Calculated properties

Q: What does DFT-r2SCAN give for the (1 0 0) face of orthorhombic bismuth copper oxide BiCuO3 [Pnma, No. 62] (top layer Bi, then 2 O, from the bulk band edges)?
A: The ionization potential is 4.2 eV.

Q: What does r2SCAN+rVV10 give for the (11-20) face of hexagonal potassium mercury selenide K6HgSe4 [P63mc, No. 186] (top layer K, then KSe, from the bulk band edges)?
A: The ionization potential is 3.1 eV.

Q: What does DFT-HSE06 give for the (11-20) face of rhombohedral bismuth scandate [R3c, No. 161] (top layer O, then O and O, from the bulk band edges)?
A: The ionization potential is 7.1 eV.

Task: estimate the DFT-HSE06 result for the (1 0 1) face of tetragonal Ga2SbP [I-42d, No. 122] (top layer Sb, then Ga, from the bulk band edges).
Answer: ionization potential 4.7 eV

Task: estimate the DFT-HSE06 result for the (1 0 0) face of wurtzite-derived magnesium germanium nitride (top layer N, then MgGeN, from the bulk band edges).
Answer: ionization potential 6.3 eV

Task: estimate the DFT-r2SCAN result for the (0 1 0) face of monoclinic La3ONSe2 [C2/m, No. 12] (top layer La3ONSe2, then La3ONSe2, from the bulk band edges).
Answer: ionization potential 4.3 eV

Q: What does r2SCAN+rVV10 give for the (1 0 0) face of cubic Cd4Te3Se [P-43m, No. 215] (top layer a half-occupied layer of Cd, then TeSe, from the bulk band edges)?
A: The ionization potential is 5.4 eV.

Task: estimate the r2SCAN+rVV10 result for the (1 0 1) face of triclinic bismuth gold chloride BiAuCl6 [P-1, No. 2] (top layer Cl, then Cl and 4 Cl, from the bulk band edges).
Answer: ionization potential 8.2 eV

Q: What does DFT-r2SCAN give for the (0 0 1) face of monoclinic CsC2O2 [C2/m, No. 12] (top layer Cs, then 2 O, from the bulk band edges)?
A: The ionization potential is 3.9 eV.

Q: What does DFT-r2SCAN give for the (1 1 0) face of triclinic CuTb2Ge4O12 [P-1, No. 2] (top layer O, then GeO, O and O, from the bulk band edges) (remark: 4f levels left out)?
A: The ionization potential is 6.9 eV.

Task: estimate the DFT-HSE06 result for the (10-11) face of trigonal barium ruthenium oxide BaRu2O6 [P-31m, No. 162] (top layer 2 O, then Ru, from the bulk band edges).
Answer: ionization potential 6.8 eV

Q: What does DFT-HSE06 give for the (0 1 0) face of omeiite (OsAs2) [Pnnm, No. 58] (top layer As, then Os, from the bulk band edges)?
A: The ionization potential is 5.9 eV.

Q: What does DFT-r2SCAN give for the (1 0 0) face of half-Heusler titanium cobalt antimonide (top layer a half-occupied layer of Co, then TiSb, from the bulk band edges)?
A: The ionization potential is 4.4 eV.

Task: estimate the DFT-HSE06 result for the (0 0 1) face of chalcopyrite SnMgAs2 (top layer a half-occupied layer of As, then MgSn, from the bulk band edges).
Answer: ionization potential 5.5 eV

Q: What does DFT-r2SCAN give for the (0 0 1) face of stannite-type FeCu2GeS4 (top layer a half-occupied layer of Cu, then 2 S, from the bulk band edges)?
A: The ionization potential is 5.0 eV.

Task: estimate the DFT-HSE06 result for the (001) surface of Na3HoCl6 [P21/c] (ending in NaCl over Cl, from the bulk band edges) (remark: 4f levels left out).
Answer: ionization potential 8.1 eV

Task: estimate the DFT-HSE06 result for the (0 1 1) face of orthorhombic PbC2O4·2H2O [Pnma, No. 62] (top layer H (out of OH), then O (out of OH) and H, from the bulk band edges).
Answer: ionization potential 6.5 eV

Q: What does DFT-r2SCAN give for the (0 1 1) face of orthorhombic CaNi2O5 [Pmmn, No. 59] (top layer O, then Ni (out of NiO), O and NiO, from the bulk band edges)?
A: The ionization potential is 5.5 eV.

Task: estimate the r2SCAN+rVV10 result for the (1 3 -3) face of monoclinic barium lanthanum sulfide Ba9La2S12 [C2/m, No. 12] (top layer 2 S, then Ba9La2S8, from the bulk band edges).
Answer: ionization potential 4.8 eV

Task: estimate the DFT-HSE06 result for the (0 0 1) face of monoclinic LiGeTaO5 [C2/c, No. 15] (top layer a half-occupied layer of LiGeO, then O, from the bulk band edges).
Answer: ionization potential 8.6 eV

Q: What does DFT-HSE06 give for the (1 0 0) face of half-Heusler PtErSb (top layer a half-occupied layer of Pt, then ErSb, from the bulk band edges) (remark: 4f levels left out)?
A: The ionization potential is 3.9 eV.

Q: What does DFT-r2SCAN give for the (1 0 0) face of tetragonal rubidium manganese hydride Rb3MnH5 [I4/mcm, No. 140] (top layer Rb, then 2 H, from the bulk band edges)?
A: The ionization potential is 2.3 eV.

Q: What does DFT-HSE06 give for the (100) surface of Ca5Si2O8(CO3) [P21/c] (ending in 2 O over Ca, from the bulk band edges)?
A: The ionization potential is 8.2 eV.

Task: estimate the DFT-HSE06 result for the (1 0 1) face of orthorhombic gadolinium ruthenium oxide Gd3RuO7 [Cmcm, No. 63] (top layer a half-occupied layer of O, then O and O, from the bulk band edges).
Answer: ionization potential 6.9 eV

Task: estimate the r2SCAN+rVV10 result for the (0 0 1) face of monoclinic SrGe2F6 [C2/m, No. 12] (top layer Ge, then F, from the bulk band edges).
Answer: ionization potential 6.5 eV

Q: What does DFT-HSE06 give for the (0 0 1) face of tetragonal Ti-Pd-In-Bi compound Ti2Pd2InBi [I-42d, No. 122] (top layer a half-occupied layer of Pd, then Ti2InBi, from the bulk band edges)?
A: The ionization potential is 4.3 eV.

Q: What does DFT-HSE06 give for the (0 0 1) face of triclinic sodium molybdenum chloride NaMo6Cl13 [P-1, No. 2] (top layer Cl, then Cl and Cl, from the bulk band edges)?
A: The ionization potential is 6.6 eV.

Task: estimate the DFT-HSE06 result for the (1 3 2) face of orthorhombic gallium aluminum nitride Ga2AlN3 [Imm2, No. 44] (top layer Ga2AlN3, then Ga2AlN3, from the bulk band edges).
Answer: ionization potential 6.6 eV

Task: estimate the r2SCAN+rVV10 result for the (311) surface of AlNb4Te4Se4 [F-43m] (ending in TeSe (out of TeSe2) over Al, from the bulk band edges).
Answer: ionization potential 5.2 eV

Q: What does DFT-r2SCAN give for the (010) surface of Sr2YbTaO6 [P21/c] (ending in O over O and SrO, from the bulk band edges)?
A: The ionization potential is 5.8 eV.

Task: estimate the DFT-HSE06 result for the (0 0 1) face of orthorhombic calcium scandium sulfide CaSc2S4 [Pnma, No. 62] (top layer S, then CaS, from the bulk band edges).
Answer: ionization potential 6.3 eV

Q: What does DFT-HSE06 give for the (10-17) face of rhombohedral lithium terbium selenide LiTbSe2 [R-3m, No. 166] (top layer a half-occupied layer of Li, then Se, from the bulk band edges) (remark: 4f levels left out)?
A: The ionization potential is 5.5 eV.